* bare θ-TaN(0001), ending in Ta, surface Ta atom (bonded to 3 N, and to 2 O and Cl of the adsorbate; level with the adsorbate-free surface's top heavy atom) beside reacted MoO2Cl2 (split into ClMo (on Ta), 2 × O (on Ta) and Cl (on Ta)), 1.12 nm⁻² coverage: RPBE ΔSCF on r²SCAN+rVV10 geometries (remark: its lab check passed, but had no case like this; the surface is metastable, as it has a lower form; its calibration, in a metal, may not carry over; other products may be lower) binding energy of the Ta 4f7/2 photoemission line (zero at the Fermi level, calibrated using one measured line) 23.38 eV